Formula & Space group & Functional & Remark & Top optical phonon [cm⁻¹] \\
\hline
MgBe2S3 & Cc & DFT-PBEsol & without LO-TO splitting & 564 \\